DFT results

PBEsol gives Fe3Ag (Pm-3m, no. 221) (remark: doubtful) a mixing enthalpy (reference states: Ag and Fe, both in space group Fm-3m) of 304.3 meV atom⁻¹.